{"formula": "3R-silver indium oxide", "case": "Re atom occupying an Ag lattice site, 1 out of 7", "xc": "GGA-PBEsol", "net spin moment of the cell [μB]": 4.074}
{"formula": "Al6N4AsP", "sg": "Cm", "xc": "GGA-PBEsol", "mean electron effective mass [electron masses]": 0.36}
{"formula": "Co3IrRu", "case": "(010)-cut slab, thickness ≈ 7 Å, indices referred to the ordered cell, Rh substituted for the outermost Co", "xc": "DFT-LDA", "remark": "doubtful", "work function [eV]": 5.27}
{"formula": "hexagonal Al3CuNb2", "sg": "P6_3/mmc, No. 194", "case": "Pd atom occupying a Cu lattice site, 25% Pd doping", "xc": "HISS", "density of states within about 0.4 eV of the Fermi level [states/eV per atom]": 0.232}
{"formula": "trigonal CdNa2STe", "sg": "P3m1, No. 156", "case": "(11-20) slab, 9.1 Å thick film", "xc": "r2SCAN+SOC", "remark": "doubtful: it includes the strain energy of another functional's geometry", "surface energy [J/m²]": 0.36}
{"formula": "orthorhombic Rh3Zr2Hf", "sg": "Immm, No. 71", "case": "(001) slab, 14.9 Å thick film", "xc": "GGA-PBEsol", "work function [eV]": 3.94}
{"formula": "RuPt8", "sg": "I4/mmm", "case": "(110) surface, 5.9 Å film", "xc": "r²SCAN", "surface energy [J/m²]": 1.92}
{"formula": "Ga3Al2P3Sb2", "sg": "Imm2", "case": "(100) surface, 6.1 Å film", "xc": "r2SCAN+SOC", "remark": "doubtful: it includes the strain energy of another functional's geometry", "surface energy [J/m²]": 0.78}